* zinc blende gallium monoarsenide, Si-on-Ga substitution complexed with a N-on-As substitution, charge 0, spin 1/2, about Cs symmetry, nucleus: Si with 1 N at 1.83 Å and 3 As at 2.45 to 2.46 Å, part of the defect and with the most spin: HSE (remark: this charge is never the stable one; probably depends on the cell's size) net spin on the atom (in its Voronoi cell) 0.095 electrons, net s spin on the atom (in its PAW sphere) 0.035 electrons, net p spin on the atom (in its PAW sphere) 0.008 electrons, net d spin on the atom (in its PAW sphere) 0.004 electrons
* Ti at the CSL interface of Rh(111) with two graphene layers, one solute atom per 0.81 nm², matched at 13:16 surface cells, rotated by 13.9°, graphene strained by -1.6% and -1.6%: r²SCAN+rVV10 (remark: the same calculation in r2SCAN missed its lab check; an idealized interface, with no sites tried inside the graphene; the host has moments that may be an artifact) Rice-Wang change in the work of separation per solute atom (negative if embrittling) (solute on the graphene fracture surface) 6.57 eV, change in the work of separation per area (solute on the graphene fracture surface) 1.30 J/m²